First-principles data

Task: estimate the vdW-DF2 result for HfCp2Me2 adsorbed on TiN(111), with a full layer of O in the places of the next N (undissociated, 1.08 molecules/nm²) (remark: an idealized termination; a bond of the surface opens).
Answer: shortest interfacial C-Ti bond, adsorbate C to substrate Ti 2.35 angstrom